Compound, Case, Functional, Remark, Result
clean β-Si3N4(10-10) surface, "Br atom (bonded to Si of the surface) of reacted HBr (split into Br (on Si) and H (on N)), θ = 0.76 nm⁻²", r2SCAN ΔSCF on r2SCAN+rVV10 geometries, "its lab check passed, but had no case like this; other products may be lower", "Br 3d5/2 BE (vs. E_vac of the adsorbate-free surface, one-point calibration to experiment) 75.53 eV"
uncovered (111) face of platinum, "Br atom (bonded to 3 Pt of the surface) of reacted HBr (split into Br (on Pt) and H (on Pt)), θ = 0.94 nm⁻²", r2SCAN ΔSCF on r2SCAN+rVV10 geometries, other products may be lower, BE(Br 3d5/2) relative to the Fermi edge with single-line experimental calibration 68.94 eV